Crystal & System & Method & Remark & Enthalpy at 298 K relative to the separated reactants [kJ/mol] \\
\hline
initial complex formed between WO(CH₃O)₂Cl₂ and CH₃OH in the gas phase before protolytic cleavage to WO(CH₃O)₃Cl and HCl & 2S+1 = 1 & r²SCAN-D4//ωB97X-D3(BJ) & not checked against measurements & -51.4 \\
post-reaction complex of the gas-phase protolysis RhF₆ + CH₃C(O)OH → Rh(CH₃C(O)O)F₅ + HF & spin-3/2 state & ωB97M-V//ωB97X-D3(BJ) & not checked against measurements & -144.8 \\
the reactant complex of the gas-phase oxidative addition NbCp(CO)3 + SiH2Cl2 → NbH(SiHCl2)Cp(CO)3 & singlet & PBE0-D3(BJ)//ωB97X-D3(BJ) & not checked against measurements & -63.2 \\
initial complex formed between MoCl₅ and PH₃ in the gas phase before protolytic cleavage to Mo(PH₂)Cl₄ and HCl & doublet state & PBE0-D3(BJ)//ωB97X-D3(BJ) & not checked against measurements & -70.1 \\
initial complex formed by RhCl₃ and SiH₂Cl₂ en route to Rh(SiHCl₂)Cl₂ and HCl via gas-phase silylation & 2S+1 = 1 & r²SCAN-D4//ωB97X-D3(BJ) & not checked against measurements; a ground state's spin is unsure & -79.1 \\
reactant complex of the gas-phase silylation Cu(dmap)2 + SiHCl3 → Cu(SiCl3)(dmap) + Hdmap & doublet; Hdmap: 1-dimethylamino-2-propanol, dmap: 1-dimethylamino-2-propoxide & PBE0-D3(BJ)//ωB97X-D3(BJ) & not checked against measurements & -25.6 \\
reactant complex of the gas-phase ligand exchange Nb((CH3)3CN)(N(CH3)2)3 + AlH(CH3)2 → NbH((CH3)3CN)(N(CH3)2)2 + Al(N(CH3)2)(CH3)2 & 2S+1 = 1 & ωB97M-V//ωB97X-D3(BJ) & not checked against measurements & -142.7 \\
product complex of the gas-phase protolysis Nb((CH3)3CN)(N(CH3)2)3 + (CH3)2NNH2 → Nb(CH3N(CH3)NH)((CH3)3CN)(N(CH3)2)2 + HN(CH3)2 & 2S+1 = 1 & ωB97M-V//ωB97X-D3(BJ) & not checked against measurements & -64.1 \\
product complex of the gas-phase ligand exchange Pt(MeCp)(CH3)3 + SiH(CH3)3 → PtH(MeCp)(CH3)2 + Si(CH3)4 & 2S+1 = 1 & r²SCAN-D4//ωB97X-D3(BJ) & not checked against measurements & -71.2 \\
product complex of the gas-phase ligand exchange Ni(CH2CHCH2)Cp + GeH4 → NiHCp + GeH3CH2CHCH2 & 2S+1 = 1 & PW6B95-D3(BJ)//ωB97X-D3(BJ) & not checked against measurements & 8.6 \\
the reactant complex of the gas-phase protolysis MoF5 + HN(CH3)2 → Mo(N(CH3)2)F4 + HF & doublet & PW6B95-D3(BJ)//ωB97X-D3(BJ) & not checked against measurements & -150.0 \\
intermediate of the gas-phase ligand exchange Cu(iPr-amd) + Al(N(CH3)2)3 → Cu(N(CH3)2) + Al(N(CH3)2)2(iPr-amd) & singlet, with both the old and the new bonds; iPr-amd: N,N'-diisopropylacetamidinate & PBE0-D3(BJ)//ωB97X-D3(BJ) & not checked against measurements & -253.5 \\